| crystal | system | theory | remark | E/atom above the bulk metal [eV] | energy cost of dividing into two surface-bound clusters with 3 and 3 atoms [eV] |
|---|---|---|---|---|---|
| Nb_6 cluster on monolayer MoTe₂ | lowest form found, unreacted with the surface | DFT (PBEsol) | the same calculation in r2SCAN+rVV10 missed its lab check | 2.36 | 4.50 |